First-principles data

PBE+D3(BJ) predicts that a sheet of Mo2S3Te (Cm) (2 layers) has a hole effective mass mh* harmonically averaged over directions of 1.956 m0. DFT (PBEsol) gives the point defect Ag_Sr in B1 strontium oxide (12.5% Ag substitution) a unit-cell edge length a of 5.081 angstrom, an average nearest-neighbor distance at the 6-coordinate dopant site of 2.576 angstrom and a ΔV_atom/V_atom of -3.095 %. MACE-MPA-0 (machine-learned potential) predicts that the (110) surface of Sc2PtLi (Fm-3m) (7.0 Å thick) has a surface energy of 1.03 J/m2. PBEsol+D3(BJ) gives the (010) surface of CaZn3O4 (Amm2) (7.8 Å thick) (remark: doubtful: it includes the strain energy of another functional's geometry) a surface energy of 2.60 J/m2. MACE-MPA-0 (machine-learned potential) predicts that Sc4MgZnO8 (F-43m) has a bulk elastic modulus of 149 GPa. DFT (PBEsol) gives the (010) surface of TiVSi2 (Cmmm) (8.4 Å thick) a density of states within about 0.2 eV of the Fermi energy of 0.792 states/eV per atom. DFT (PBEsol) predicts that the (11-20) surface of MoRu (P-6m2) (8.2 Å thick) has a surface energy of 2.94 J/m2. DFT (PBEsol) predicts that the (010) surface of CoNiGe2 (Pmc2_1) (17.8 Å thick) has a density of states within about 0.2 eV of the Fermi energy of 0.399 states/eV per atom. DFT (PBE) predicts that the (010) surface of HfZrSi2 (Pmc2_1) (15.9 Å thick) has an average nearest-neighbor distance ⟨dNN⟩ of 2.582 angstrom, a film thickness measured between the outermost atomic centers of 14.80 angstrom and a minimum atomic pair distance r_min of 2.426 angstrom. DFT-LDA gives a (110)-oriented film of CeTe (cerium monotelluride) (≈8-Å-thick layer) a unit-cell edge length a of 3.756 angstrom, a b of 5.312 angstrom, an average nearest-neighbor distance ⟨dNN⟩ of 3.192 angstrom and a geometric thickness (center to center of the outermost atoms) of 5.503 angstrom. PBE+D3(BJ) predicts that the point defect Se_i^{0} in 1T-titanium diselenide (P-3m1) (periodic cell with 27 atoms) has a maximum change in position of a host atom of 0.379 angstrom. PW91 gives PtNiGe2 (Pmn2_1) a density of states within about 0.2 eV of the Fermi energy of 0.330 states/eV per atom. DFT (r2SCAN) predicts that the point defect Si_Al (next to 1 As and 3 Sb) in In5Al2As5Sb2 (R3m) (16.7% Si substitution) has a unit-cell edge length a of 4.342 angstrom, a lattice parameter c of 73.96 angstrom, an average nearest-neighbor distance at the 4-coordinate dopant site of 2.578 angstrom and a ΔV_atom/V_atom of 0.183 %. DFT (r2SCAN) predicts that VMoC (I-4m2) has an atomic volume of 11.8 Å3/atom. DFT-LDA predicts that the (0001) surface of In (indium) (P6_3/mmc) (19.0 Å thick) has a vacuum work function of 4.11 eV. Experimentally, In (tetragonal, In type, I4/mmm) has a work function of 4.08 eV. optB86b-vdW gives the (010) surface of W3GeSi5 (Fmm2) (13.7 Å thick) (remark: doubtful: it includes the strain energy of another functional's geometry) a surface energy of 2.66 J/m2.